With r²SCAN, we obtain for alpha-Cu2P2O7 (C2/c) a C46 of 22.8 GPa. With r2SCAN+U, we obtain for Ni2Pt3O8 (C2/m, monoclinic) a largest local spin moment inside an integration sphere of 1.65 Bohr magnetons.